Ba<sub>2</sub>MnO<sub>3</sub> in P-3m1, at 8 GPa
functional: HLE17
magnetic moment: 0.83 μ_B/atom

Ga<sub>2</sub>HfO<sub>5</sub> in Cmcm
functional: GGA-PBEsol
mean atomic volume: 12.0 Å³/atom